Computed values

## Mg3AlP3 [P21/c]
r2SCAN results
cohesive energy: 3.45 eV/atom